First-principles data

1. HfO2(-111) (monoclinic, clean surface), O atom (bonded to C, and to Hf of the surface; one of 2 alike) of intact adsorbed CO2, surface coverage 0.76 nm⁻²: r²SCAN+rVV10 internuclear distance of the oxygen-carbon bond 1.26 Å, adsorbate–surface O–Hf bond length 2.27 Å, height z (z = 0 at the top heavy atom of the adsorbate-free surface) 1.1 Å
2. 4H-SiC, pair made of a Cl-on-C substitution and O in an interstitial position, 4H, q = +3, C1 defect symmetry: HSE06 at r²SCAN's lattice (remark: the structure may be metastable in r2SCAN) oxygen–carbon bond distance in the defect center 1.415 Å
3. Mo(110), with half a layer of O in threefold hollows (2×1), O atom (in C5H7O2; bonded to C, and to 3 Mo of the surface; one of 2 alike) of reacted acetylacetone (enol) (split into C5H7O2 (on Mo) and H (on Mo)), coverage 0.89 per nm²: r²SCAN+rVV10 (remark: other products may be lower) internuclear distance of the oxygen-carbon bond 1.31 Å, shortest O–Mo_surf bond distance 2.17 Å, d_max(O–Mo_surf) 2.57 Å, height z (z = 0 at the top heavy atom of the adsorbate-free surface) 0.5 Å
4. pristine RuAl (110) facet, O atom (bonded to C and Si, and to Al of the surface; one of 2 alike) of intact adsorbed Si(OEt)4, surface coverage 1.00 nm⁻²: r²SCAN+rVV10 (remark: at best metastable, as a reacted form is lower) internuclear distance of the oxygen-carbon bond 1.43 Å, internuclear distance of the oxygen-silicon bond 1.90 Å, adsorbate–surface O–Al bond length 1.89 Å, height z (z = 0 at the top heavy atom of the adsorbate-free surface) 2.0 Å
5. amorphous SiO2 with 4.1 OH per nm², O atom (in C4H11O3Si; bonded to C and Si) of the adsorbed product of the step O-Si(OEt)3* + H2O → O-Si(OH)(OEt)2* + EtOH (earlier: Si(OEt)4 binds at O-H and loses OEt as EtOH), coverage 0.69 per nm²: r²SCAN+rVV10 (remark: one small patch, and a learned potential made the glass; the surface is metastable, as it has a lower form; the product may have lower forms) internuclear distance of the oxygen-carbon bond 1.43 Å, internuclear distance of the oxygen-silicon bond 1.61 Å, height z (z = 0 at the top heavy atom of the adsorbate-free surface) 2.0 Å
6. Si(111) surface with each outermost Si atom capped by one H atom, O atom (in C5H3F6O2; bonded to C, and to Si of the surface; accepting an H bond from O) of reacted hexafluoroacetylacetone (enol) (turned into C5H3F6O2 (with H from the slab, on Si)), surface coverage 0.87 nm⁻²: r²SCAN+rVV10 (remark: other products may be lower) internuclear distance of the oxygen-carbon bond 1.43 Å, adsorbate–surface O–Si bond length 1.69 Å, r(H···A) as hydrogen-bond acceptor from O–H 1.90 Å, height z (z = 0 at the top heavy atom of the adsorbate-free surface) 1.7 Å
7. (111) surface of iridium with 25% of its fcc hollows occupied by oxygen in a 2×2 superstructure, O atom (in C2H3O; bonded to C, and to Ir of the surface) of reacted acetic acid (split into C2H3O (on Ir and O) and OH (on Ir)), surface coverage 0.98 nm⁻²: r²SCAN+rVV10 (remark: other products may be lower) internuclear distance of the oxygen-carbon bond 1.27 Å, adsorbate–surface O–Ir bond length 2.05 Å, height z (z = 0 at the top heavy atom of the adsorbate-free surface) 0.8 Å
8. TiN(111), with a full layer of O in the places of the next N, and H on one O in three, O atom (bonded to C and Hf; accepting an H bond from O; one of 4 alike) of intact adsorbed Hf(OMe)4, coverage 1.08 per nm²: r²SCAN+rVV10 (remark: an idealized termination) internuclear distance of the oxygen-carbon bond 1.41 Å, internuclear distance of the oxygen-hafnium bond 2.01 Å, r(H···A) as hydrogen-bond acceptor from O–H 1.44 Å, height z (z = 0 at the top heavy atom of the adsorbate-free surface) 2.2 Å
9. clean Cu(111) surface, O atom (bonded to C and Hf; one of 2 alike) of intact adsorbed Hf(OMe)4, surface coverage 1.14 nm⁻²: r²SCAN+rVV10 internuclear distance of the oxygen-carbon bond 1.41 Å, internuclear distance of the oxygen-hafnium bond 1.94 Å, height z (z = 0 at the top heavy atom of the adsorbate-free surface) 4.1 Å
10. (2×2)-O_hcp/Ru(0001) at θ_O = 0.25, O atom (bonded to C, and to Ru of the surface; one of 2 alike) of intact adsorbed RuCpEt(CO)2, surface coverage 0.99 nm⁻²: r²SCAN+rVV10 (remark: at best metastable, as a reacted form is lower) internuclear distance of the oxygen-carbon bond 1.24 Å, adsorbate–surface O–Ru bond length 2.15 Å, height z (z = 0 at the top heavy atom of the adsorbate-free surface) 0.9 Å
11. F-terminated amorphous Al2O3 (7.2 F nm⁻²), O atom (bonded to C, and to Al of the surface) of intact adsorbed CoCp(CO)2, surface coverage 0.90 nm⁻²: r²SCAN+rVV10 (remark: one small patch, and a learned potential made the glass; the surface is metastable, as it has a lower form; a bond of the surface opens) internuclear distance of the oxygen-carbon bond 1.18 Å, adsorbate–surface O–Al bond length 1.99 Å, height z (z = 0 at the top heavy atom of the adsorbate-free surface) 0.2 Å
12. bare CoSi2(111), ending in a Si-Co-Si trilayer, O atom (bonded to C, and to Si of the surface) of intact adsorbed EtCOOH, coverage 0.91 per nm²: r²SCAN+rVV10 (remark: at best metastable, as a reacted form is lower) internuclear distance of the oxygen-carbon bond 1.26 Å, adsorbate–surface O–Si bond length 1.81 Å, height z (z = 0 at the top heavy atom of the adsorbate-free surface) 1.7 Å
13. bare Co(0001), O atom (bonded to C; one of 3 alike) of intact adsorbed Mo(CO)6, coverage 1.19 per nm²: r²SCAN+rVV10 (remark: at best metastable, as a reacted form is lower) internuclear distance of the oxygen-carbon bond 1.14 Å, height z (z = 0 at the top heavy atom of the adsorbate-free surface) 4.1 Å
14. bare (010) face of beta-Ga2O3, O atom (in C5HF6O2; bonded to C; accepting an H bond from O) of reacted hexafluoroacetylacetone (enol) (split into C5HF6O2 (on Ga and O) and H (on O)), surface coverage 0.73 nm⁻²: r²SCAN+rVV10 (remark: the surface is metastable, as it has a lower form; other products may be lower) internuclear distance of the oxygen-carbon bond 1.22 Å, r(H···A) as hydrogen-bond acceptor from O–H 1.69 Å, height z (z = 0 at the top heavy atom of the adsorbate-free surface) 2.3 Å
15. pristine NiAl (110) facet, O atom (bonded to C, and to Al of the surface) of intact adsorbed CF3COOH, surface coverage 1.08 nm⁻²: r²SCAN+rVV10 internuclear distance of the oxygen-carbon bond 1.35 Å, adsorbate–surface O–Al bond length 1.80 Å, height z (z = 0 at the top heavy atom of the adsorbate-free surface) 1.8 Å
16. clean Rh(111) surface, O atom (bonded to C) of intact adsorbed COS, surface coverage 1.01 nm⁻²: r²SCAN+rVV10 (remark: at best metastable, as a reacted form is lower) internuclear distance of the oxygen-carbon bond 1.15 Å, height z (z = 0 at the top heavy atom of the adsorbate-free surface) 3.4 Å